With HSE06, we obtain for the (100) surface of MnNi2Cu (I4/mmm) (5.4 Å film) a D(E) averaged from about 0.2 eV below to about 0.2 eV above EF of 0.270 states/eV per atom, a spin polarization near EF of 13.07 % and a largest local spin magnetic moment μ_spin of 4.278 μ_B.